{"compound": "Mo diffusion along the coincidence interface of Ru(0001) with Ti-terminated TiN(111)", "system": "16:13 coincidence cell, rotation angle 13.9°, TiN strained by 0.3% and 0.3%", "method": "GGA-PBEsol", "remark": "the same calculation in r2SCAN missed its lab check; an idealized interface", "energy of the substitutional Mo above the most stable state of Mo there [eV]": 0.00, "energy of the pair of substitutional Mo and a vacancy on Ru sites above the most stable state of Mo there [eV]": 1.81}